Q: What does r2SCAN+rVV10 give for a Hf atom (bonded to 10 C and 2 Cl, and to O of the surface) of intact adsorbed HfCp2Cl2 on Mo(110), with half a layer of O in threefold hollows (2×1) (coverage 0.89 per nm²)?
A: The minimum Hf–C bond length is 2.48 Å, the d_max(Hf–C) is 2.55 Å, the minimum Hf–Cl bond length is 2.64 Å, the d_max(Hf–Cl) is 2.78 Å, the Hf(adsorbate)-O(surface) bond distance is 2.15 Å and the vertical offset Δz from the highest non-H atom of the pre-adsorption surface is 2.3 Å.